First-principles data

[r²SCAN+D3(BJ)] HfZr2S3Te3 [Cm], -2.4% isotropic strain within the (001) plane: a-axis length = 19.24 Å, b lattice parameter = 3.695 Å, lattice constant c = 6.623 Å, calculated density = 5.957 g cm⁻³, mean NN distance = 2.631 Å, shortest S–X distance (X in the first shell) = 2.473 Å
[HSE06 hybrid DFT] Al6GaP4As3 [R3m], +1.6% isotropic strain within the (0001) plane: a-axis length = 3.993 Å, lattice constant c = 66.84 Å, calculated density = 3.132 g cm⁻³, mean NN distance = 2.401 Å, shortest As–X distance (X in the first shell) = 2.448 Å, longest center-to-vertex distance in the As coordination polyhedron = 2.456 Å
[r²SCAN+rVV10] Hf2SSe3 [Pm]: a-axis length = 6.154 Å, b lattice parameter = 3.717 Å, lattice constant c = 6.435 Å, calculated density = 7.061 g cm⁻³, mean NN distance = 2.601 Å, ∠(a, c) of the conventional cell = 90.13 degrees
[GGA-PBEsol] MgTaRu2 [Fm-3m]: a-axis length = 6.194 Å, calculated density = 11.39 g cm⁻³, mean NN distance = 2.682 Å
[GGA-PBEsol] Cs4IrS4 [C2/m] (remark: not the ground state): a-axis length = 11.13 Å, b lattice parameter = 7.853 Å, lattice constant c = 7.187 Å, calculated density = 4.591 g cm⁻³, mean NN distance = 2.792 Å, ∠(a, c) of the conventional cell = 101.1 degrees
[r2SCAN meta-GGA] Ba2SrFe3O9 [P-3m1]: a-axis length = 5.524 Å, lattice constant c = 6.756 Å, calculated density = 6.267 g cm⁻³, mean NN distance = 2.110 Å
[r2SCAN meta-GGA] In3GaAl2As5P [Cm]: a-axis length = 13.72 Å, b lattice parameter = 4.136 Å, lattice constant c = 11.71 Å, calculated density = 4.828 g cm⁻³, mean NN distance = 2.471 Å, ∠(a, c) of the conventional cell = 115.3 degrees
[GGA-PBEsol] RuFeP2 [P21/m]: a-axis length = 5.313 Å, b lattice parameter = 3.049 Å, lattice constant c = 5.954 Å, calculated density = 7.537 g cm⁻³, mean NN distance = 2.261 Å, ∠(a, c) of the conventional cell = 91.12 degrees